With r2SCAN+rVV10, we obtain for the reaction H2O(g) → OH* + H* (dissociative adsorption; OH goes to the Sn atom and H to the Ge atom) at the two atoms of one dimer (bare Ge and bare Sn) on otherwise H-covered Ge(001)-2×1 (2.56 nm² cell) (remark: not checked against measurements) an adsorption energy before reaction (negative if bound) of -0.61 eV and a reaction energy relative to the separated reactants of -1.05 eV. With transition-state theory with Eckart tunneling on PW6B95-D3(BJ)//ωB97X-D3(BJ), we obtain for the gas-phase protolysis TiF4 + CH3CH2OH → Ti(CH3CH2O)F3 + HF (remark: the same calculation in ωB97M-V missed its lab check on rates) a log10 k at 100 °C (high-pressure limit, k in cm³ molecule⁻¹ s⁻¹) of -16.9, a log10 k at 200 °C (high-pressure limit, k in cm³ molecule⁻¹ s⁻¹) of -16.3, a log10 k at 300 °C (high-pressure limit, k in cm³ molecule⁻¹ s⁻¹) of -15.9 and a log10 k at 400 °C (high-pressure limit, k in cm³ molecule⁻¹ s⁻¹) of -15.7.